Calculated properties

trigonal ClI2Rb3 (P-3m1) was studied in r2SCAN+rVV10, where its vibrational free energy (50 K) equals 11 meV/atom, its vibrational free energy (100 K) equals 0.0 meV/atom, its vibrational free energy (200 K) equals -38 meV/atom, its vibrational free energy (298 K) equals -88 meV/atom, its vibrational free energy (600 K) equals -287 meV/atom and its vibrational free energy (1000 K) equals -610 meV/atom. cubic lithium aluminum nitride (Ia-3) was studied in r2SCAN, where its vibrational free energy (50 K) equals 89 meV/atom, its vibrational free energy (100 K) equals 88 meV/atom, its vibrational free energy (200 K) equals 85 meV/atom, its vibrational free energy (298 K) equals 77 meV/atom, its vibrational free energy (600 K) equals 20 meV/atom and its vibrational free energy (1000 K) equals -108 meV/atom. Within r2SCAN, triclinic O9P3Ru (P-1) is found to have a vibrational free energy (50 K) of 101 meV/atom, a vibrational free energy (100 K) of 99 meV/atom, a vibrational free energy (200 K) of 93 meV/atom, a vibrational free energy (298 K) of 81 meV/atom, a vibrational free energy (600 K) of 14 meV/atom and a vibrational free energy (1000 K) of -125 meV/atom. Within r2SCAN+rVV10, Rb3OI (P63/mmc) is found to have a vibrational free energy (50 K) of 16 meV/atom, a vibrational free energy (100 K) of 6 meV/atom, a vibrational free energy (200 K) of -29 meV/atom, a vibrational free energy (298 K) of -75 meV/atom, a vibrational free energy (600 K) of -261 meV/atom and a vibrational free energy (1000 K) of -568 meV/atom. monoclinic H6MnO16S4 (P21/c) was studied in r2SCAN+U+rVV10, where its vibrational free energy (50 K) equals 142 meV/atom, its vibrational free energy (100 K) equals 140 meV/atom, its vibrational free energy (200 K) equals 131 meV/atom, its vibrational free energy (298 K) equals 118 meV/atom, its vibrational free energy (600 K) equals 51 meV/atom and its vibrational free energy (1000 K) equals -82 meV/atom. Within r2SCAN+rVV10, monoclinic niobium oxide dibromide (C2) is found to have a vibrational free energy (50 K) of 40 meV/atom, a vibrational free energy (100 K) of 36 meV/atom, a vibrational free energy (200 K) of 17 meV/atom, a vibrational free energy (298 K) of -11 meV/atom, a vibrational free energy (600 K) of -139 meV/atom and a vibrational free energy (1000 K) of -366 meV/atom. Within r2SCAN, willemite (zinc silicate) is found to have a vibrational free energy (50 K) of 79 meV/atom, a vibrational free energy (100 K) of 77 meV/atom, a vibrational free energy (200 K) of 68 meV/atom, a vibrational free energy (298 K) of 52 meV/atom, a vibrational free energy (600 K) of -29 meV/atom and a vibrational free energy (1000 K) of -191 meV/atom. monoclinic F2In (C2/m) was studied in r2SCAN, where its vibrational free energy (50 K) equals 41 meV/atom, its vibrational free energy (100 K) equals 38 meV/atom, its vibrational free energy (200 K) equals 22 meV/atom, its vibrational free energy (298 K) equals -4 meV/atom, its vibrational free energy (600 K) equals -123 meV/atom and its vibrational free energy (1000 K) equals -340 meV/atom. Within r2SCAN, tetragonal barium copper sulfur fluoride (P4/nmm) is found to have a vibrational free energy (50 K) of 29 meV/atom, a vibrational free energy (100 K) of 24 meV/atom, a vibrational free energy (200 K) of 2 meV/atom, a vibrational free energy (298 K) of -30 meV/atom, a vibrational free energy (600 K) of -173 meV/atom and a vibrational free energy (1000 K) of -422 meV/atom. Within r2SCAN, cubic Mo3NPd2 (P4132) is found to have a vibrational free energy (50 K) of 43 meV/atom, a vibrational free energy (100 K) of 41 meV/atom, a vibrational free energy (200 K) of 27 meV/atom, a vibrational free energy (298 K) of 3 meV/atom, a vibrational free energy (600 K) of -110 meV/atom and a vibrational free energy (1000 K) of -318 meV/atom. Within r2SCAN+rVV10, TeSe2 (P21) is found to have a vibrational free energy (50 K) of 20 meV/atom, a vibrational free energy (100 K) of 12 meV/atom, a vibrational free energy (200 K) of -17 meV/atom, a vibrational free energy (298 K) of -58 meV/atom, a vibrational free energy (600 K) of -227 meV/atom and a vibrational free energy (1000 K) of -511 meV/atom. Within r2SCAN, cubic AlMgRhTi (F-43m) is found to have a vibrational free energy (50 K) of 44 meV/atom, a vibrational free energy (100 K) of 42 meV/atom, a vibrational free energy (200 K) of 30 meV/atom, a vibrational free energy (298 K) of 8 meV/atom, a vibrational free energy (600 K) of -100 meV/atom and a vibrational free energy (1000 K) of -301 meV/atom. orthorhombic Cs2O3Sn2 (Pnma) was studied in r2SCAN+rVV10, where its vibrational free energy (50 K) equals 39 meV/atom, its vibrational free energy (100 K) equals 33 meV/atom, its vibrational free energy (200 K) equals 10 meV/atom, its vibrational free energy (298 K) equals -23 meV/atom, its vibrational free energy (600 K) equals -163 meV/atom and its vibrational free energy (1000 K) equals -407 meV/atom. Within r2SCAN+rVV10, triclinic Ba(OH)I·4H2O (P-1) is found to have a vibrational free energy (50 K) of 194 meV/atom, a vibrational free energy (100 K) of 192 meV/atom, a vibrational free energy (200 K) of 182 meV/atom, a vibrational free energy (298 K) of 167 meV/atom, a vibrational free energy (600 K) of 96 meV/atom and a vibrational free energy (1000 K) of -39 meV/atom. Mn3AuN (Pm-3m) was studied in r2SCAN, where its vibrational free energy (50 K) equals 47 meV/atom, its vibrational free energy (100 K) equals 44 meV/atom, its vibrational free energy (200 K) equals 30 meV/atom, its vibrational free energy (298 K) equals 6 meV/atom, its vibrational free energy (600 K) equals -106 meV/atom and its vibrational free energy (1000 K) equals -312 meV/atom. Within r2SCAN+rVV10, Cu(AsF6)2 (P-1) is found to have a vibrational free energy (50 K) of 64 meV/atom, a vibrational free energy (100 K) of 62 meV/atom, a vibrational free energy (200 K) of 51 meV/atom, a vibrational free energy (298 K) of 32 meV/atom, a vibrational free energy (600 K) of -61 meV/atom and a vibrational free energy (1000 K) of -240 meV/atom. cubic B6Co21Sn2 (Fm-3m) was studied in r2SCAN, where its vibrational free energy (50 K) equals 49 meV/atom, its vibrational free energy (100 K) equals 47 meV/atom, its vibrational free energy (200 K) equals 35 meV/atom, its vibrational free energy (298 K) equals 14 meV/atom, its vibrational free energy (600 K) equals -90 meV/atom and its vibrational free energy (1000 K) equals -285 meV/atom. Mn4Ta2O9 (P-3c1) was studied in r2SCAN+U, where its vibrational free energy (50 K) equals 61 meV/atom, its vibrational free energy (100 K) equals 60 meV/atom, its vibrational free energy (200 K) equals 50 meV/atom, its vibrational free energy (298 K) equals 32 meV/atom, its vibrational free energy (600 K) equals -60 meV/atom and its vibrational free energy (1000 K) equals -237 meV/atom. Within r2SCAN+U, orthorhombic HMnNiO3 (Cmc21) is found to have a vibrational free energy (50 K) of 110 meV/atom, a vibrational free energy (100 K) of 109 meV/atom, a vibrational free energy (200 K) of 103 meV/atom, a vibrational free energy (298 K) of 91 meV/atom, a vibrational free energy (600 K) of 23 meV/atom and a vibrational free energy (1000 K) of -116 meV/atom. SrV6O11 (Cc) was studied in r2SCAN+U, where its vibrational free energy (50 K) equals 68 meV/atom, its vibrational free energy (100 K) equals 67 meV/atom, its vibrational free energy (200 K) equals 60 meV/atom, its vibrational free energy (298 K) equals 45 meV/atom, its vibrational free energy (600 K) equals -35 meV/atom and its vibrational free energy (1000 K) equals -197 meV/atom. LaNiO2(O2) (P-1) was studied in r2SCAN+U, where its vibrational free energy (50 K) equals 65 meV/atom, its vibrational free energy (100 K) equals 63 meV/atom, its vibrational free energy (200 K) equals 53 meV/atom, its vibrational free energy (298 K) equals 35 meV/atom, its vibrational free energy (600 K) equals -56 meV/atom and its vibrational free energy (1000 K) equals -231 meV/atom. LiUO2(BO3) (P21/c) was studied in r2SCAN, where its vibrational free energy (50 K) equals 84 meV/atom, its vibrational free energy (100 K) equals 82 meV/atom, its vibrational free energy (200 K) equals 74 meV/atom, its vibrational free energy (298 K) equals 58 meV/atom, its vibrational free energy (600 K) equals -23 meV/atom and its vibrational free energy (1000 K) equals -183 meV/atom. Within r2SCAN+U, Ni3V2O8 (Cmce) is found to have a vibrational free energy (50 K) of 73 meV/atom, a vibrational free energy (100 K) of 72 meV/atom, a vibrational free energy (200 K) of 65 meV/atom, a vibrational free energy (298 K) of 51 meV/atom, a vibrational free energy (600 K) of -27 meV/atom and a vibrational free energy (1000 K) of -185 meV/atom. Within r2SCAN, high-pressure clinoenstatite (magnesium metasilicate) is found to have a vibrational free energy (50 K) of 93 meV/atom, a vibrational free energy (100 K) of 93 meV/atom, a vibrational free energy (200 K) of 88 meV/atom, a vibrational free energy (298 K) of 78 meV/atom, a vibrational free energy (600 K) of 16 meV/atom and a vibrational free energy (1000 K) of -118 meV/atom.